DFT-r2SCAN predicts that Lu replacing Sc (LuSc) in Al4Pd5Sc (P4/mmm, No. 123) (1 of 4 replaced) has an a-axis lattice constant of 3.063 Å, a cell parameter along the c axis of 15.96 Å, a ⟨d_NN⟩ (dopant site, 14-fold coordination) of 3.035 Å and a relative change in mean atomic volume of 0.600 %.
DFT-r2SCAN gives Ti substituting for Sc in ScPdNiGa (F-43m) (1 in 8) an a-axis lattice constant of 6.163 Å, a ⟨d_NN⟩ (dopant site, 8-fold coordination) of 2.576 Å and a relative change in mean atomic volume of -0.808 %.
DFT-r2SCAN gives Cd8S4SeTe3 (Pm) an a-axis lattice constant of 10.38 Å, a cell length b of 4.360 Å and a cell parameter along the c axis of 10.38 Å.
DFT-HSE06 predicts that O7P2V (P1, No. 1) has an a-axis lattice constant of 4.347 Å, a cell length b of 15.58 Å and a cell parameter along the c axis of 8.092 Å.
DFT-r2SCAN gives Ni3Sb (Pm-3n, No. 223) an a-axis lattice constant of 4.678 Å.
DFT-r2SCAN gives AsLiSSe (Cm, No. 8) an a-axis lattice constant of 5.453 Å, a cell length b of 5.356 Å, a cell parameter along the c axis of 5.649 Å and a β (conventional cell) of 93.58 °.
DFT-r2SCAN predicts that Sn replacing Nb (SnNb) in A15 Nb3Rh (1 of 24 replaced) has an a-axis lattice constant of 5.153 Å, a ⟨d_NN⟩ (dopant site, 14-fold coordination) of 3.015 Å and a relative change in mean atomic volume of 0.251 %.
DFT-r2SCAN gives Ga replacing Zn (GaZn) (next to 10 Zn) in HfMgZn11 (P-1, No. 2) (1 of 22 replaced) an a-axis lattice constant of 5.330 Å, a cell length b of 6.562 Å, a cell parameter along the c axis of 6.691 Å, a ⟨d_NN⟩ (dopant site, 10-fold coordination) of 2.695 Å and a relative change in mean atomic volume of 1.091 %.
DFT-HSE06 predicts that Cr replacing Mn (CrMn) in F5LaMn (C2/c, No. 15) (1 of 4 replaced) (remark: not the ground state) has an a-axis lattice constant of 9.445 Å, a cell length b of 7.085 Å, a cell parameter along the c axis of 7.971 Å, a ⟨d_NN⟩ (dopant site, 6-fold coordination) of 2.113 Å and a relative change in mean atomic volume of -0.251 %.
DFT-r2SCAN gives Te replacing Sb (TeSb) (site 2 of 2) in Ag2KRb3Sb2 (Pm, No. 6) (1 of 8 replaced) an a-axis lattice constant of 6.707 Å, a cell length b of 6.466 Å, a cell parameter along the c axis of 7.094 Å, a ⟨d_NN⟩ (dopant site, 2-fold coordination) of 2.833 Å and a relative change in mean atomic volume of 0.374 %.
DFT-r2SCAN predicts that vanadium replacing Ti in CoSiTi (P-62m, No. 189) (1 of 9 replaced) has an a-axis lattice constant of 5.998 Å, a cell parameter along the c axis of 3.664 Å, a ⟨d_NN⟩ (dopant site, 15-fold coordination) of 2.786 Å and a relative change in mean atomic volume of -0.433 %.
DFT-HSE06 predicts that Sb substituting for Sc in thortveitite (Sc2Si2O7) (C2/m) (12.5% Sb) has an a-axis lattice constant of 6.567 Å, a cell length b of 8.548 Å, a cell parameter along the c axis of 4.672 Å, a ⟨d_NN⟩ (dopant site, 6-fold coordination) of 2.287 Å and a relative change in mean atomic volume of 1.401 %.